a-In-Zn-O (cation ratio In:Zn = 1:2), O atom (neighbours Zn at 1.93 Å (which has 3 O), Zn at 1.96 Å (4 O), Zn at 1.98 Å (4 O), In at 2.35 Å (6 O); 2.64 Å from the defect) at interstitial H (charge 0; as H on metal; nearest metals Zn at 1.8 Å, Zn at 1.8 Å, In at 3.0 Å, In at 3.1 Å and Zn at 3.2 Å) by HSE06 on r²SCAN geometries (remark: a learned potential made the glass; the structure isn't a minimum in HSE06; this form is never the stable one in HSE06) -> Ns↑ − Ns↓ in the atom's PAW sphere 0.003 electrons, atomic p spin population (PAW sphere) 0.077 electrons
an adlayer of atomic O on Cu(111), 0.9 nm² cell by optB88-vdW//rev-vdW-DF2 (remark: the surface itself rearranges; may be far too high, as forms that rebuild the surface were set aside) -> ΔEf per adsorbate at 12.2 nm^-2 vs. O2(g), mean -1.11 eV
near-interface trivalent silicon (two N back bonds, one O back bond), Si4O5N2 on Si(001), 1.9 Å into the amorphous Si4O5N2 from interface 1, total charge +1, reaction: Si-H + H on an anion → bare Si + H2 by r2SCAN (remark: one path at one site in one model; the bonds that change differ from those named; the reactants have a lower arrangement; only H's modes are counted; not checked against measurements) -> ZPE correction to the forward barrier (H) -0.194 eV, ZPE(TS) − ZPE(initial state), D isotope -0.137 eV, ZPE correction to the reverse activation energy (H) 0.038 eV, ΔE_ZPE,rev (D) 0.027 eV, zero-point vibrational energy (ZPVE) correction to the energy of reaction, with H -0.232 eV, ΔZPE of reaction for D -0.164 eV
an O vacancy holding one H in amorphous InGaZnO4 (cooled at 270 K/ps), mean over sites by HSE06 (relaxed in HSE06) + transition-state theory with r²SCAN prefactors (remark: a learned potential made the glass; not checked against measurements; in r2SCAN it would probably ionise first at some sites) -> log10 of the jump rate in Hz at 100 °C, lowest-barrier H hop between metal neighbours, charge state +1 -5.9, log10 of the jump rate in Hz at 250 °C, lowest-barrier H hop between metal neighbours, charge state +1 -0.3, log10 of the jump rate in Hz at 400 °C, lowest-barrier H hop between metal neighbours, charge state +1 2.8
reaction Mo(N(CH3)2)4* → Mo(CH3NCH2)(N(CH3)2)3* + H* on Mo(110) precovered with 4.6 NH per nm², 1.75 nm² surface supercell by RPBE//rev-vdW-DF2 (remark: the reactant is unbound in this method, so this means little) -> transition-state energy relative to the adsorbed reactant 0.44 eV
NH_ads + O_ads -> OH_ads + N_ads on NiSi2(111) (Si-terminated) by harmonic transition-state theory on rev-vdW-DF2 (remark: this method missed its lab check on barriers; a lower minimum lies just before the saddle) -> base-10 logarithm of the per-site forward rate constant in s⁻¹ at 200 °C and unit coverages 13.0, base-10 logarithm of the per-site forward rate constant in s⁻¹ at 300 °C and unit coverages 13.1, base-10 logarithm of the per-site forward rate constant in s⁻¹ at 400 °C and unit coverages 13.1
reaction SnH3(CF3)(g) + e⁻ → SnH2(CF3)⁺(g) + H(g) + 2e⁻ by PBE0-D3(BJ)//ωB97X-D3(BJ) (remark: not checked against measurements) -> thermodynamic energy threshold E_thr at 0 K 11.09 eV
unimolecular gas-phase decomposition of the rearranged CFClBr2 monocation to CClBr2 + F⁺ by ωB97M-V//ωB97X-D3(BJ) (remark: not checked against measurements) -> D(0 K) 11.58 eV
clean TiN(100) surface, reaction MoF6 → MoF5* + F* at a full inhibitor layer of pyridine (bound by pyridine → C5H4N* + ½ H2; 4.5 per nm²), 1.78 nm² surface unit cell by r²SCAN+rVV10 (remark: not checked against measurements; from a constrained structure, not a true saddle; the top may be a constrained point on the way into the layer) -> ΔE‡ relative to the separated reactants -1.63 eV, change in transition-state energy due to the inhibitor (inhibited − uninhibited, most favorable site on each) 2.94 eV
amorphous multicomponent oxide with In, Ga and Zn cations in a mole ratio of 2:1:2, Zn atom (bonded to 4 O; 2.38 Å from the defect) at interstitial H (charge -1; as a hydroxyl; nearest metals Zn at 2.4 Å, Ga at 2.5 Å, Ga at 2.6 Å, In at 2.8 Å and Ga at 2.8 Å) by HSE06 on r²SCAN geometries (remark: such values missed their lab check; a learned potential made the glass; the structure isn't a minimum in HSE06; it may ionize in a larger cell; metals trap two of the electrons, and in HSE06 such forms are almost never as stable as charge +1; includes a lasting rearrangement of the glass) -> nuclear quadrupole coupling constant C_Q of ⁶⁷Zn 28.3 MHz
gaseous CH2F2, name: difluoromethane by ωB97X-D3(BJ) -> Hirshfeld charge of the carbon atom 0.11 e, Hirshfeld charge on each H atom 0.06 e, Hirshfeld charge on each F atom -0.11 e
EtOH adsorbed on hydroxylated bixbyite In2O3(111), with 3.4 bridging OH per nm², undissociated, 0.56 molecules/nm² by r²SCAN+rVV10 -> min. d(O–In), adsorbate O to surface In 2.26 Å, minimum H···O distance of the O–H···O hydrogen bonds donated by the adsorbate 1.54 Å, maximum adsorption-induced O–H bond length change 0.059 Å, maximum adsorption-induced C–O bond length change 0.012 Å
dried amorphous SiO2, with strained, exposed Si and 1.4 free OH per nm², Cl atom (bonded to Mo; Cl-Mo 2.30 Å; one of 2 alike) of intact adsorbed MoOCl4, coverage 0.69 per nm² by r²SCAN on r²SCAN+rVV10 geometries (remark: one small patch, and a learned potential made the glass; the surface is metastable, as it has a lower form; at best metastable, as a reacted form is lower) -> ground-state q_Bader(Cl) -0.41 e
CH3CH(ads) → CH2CH(ads) + H(ads) on the Co(0001) surface by r²SCAN+rVV10//rev-vdW-DF2 (remark: not checked against measurements) -> ΔrE for separately adsorbed species -0.24 eV
monoclinic HfO2 in P21/c, Os on Hf's site, net spin 1 μB at charge +3 and 2 μB at charge +2 by r2SCAN (remark: the host also self-traps holes; from an extrapolated curve; such barriers missed their lab check, and real ones can be far lower) -> Marcus activation energy for hole capture by the defect in charge state +2 0.17 eV
GaAs in F-43m, #216, compressive loading in the [111] direction, uniaxial stress state by r2SCAN (remark: past the first instability in r2SCAN) -> lowest normal-mode frequency of a small supercell at 20% compression strain (center-of-mass translations omitted, negative for an unstable mode) 1.28 THz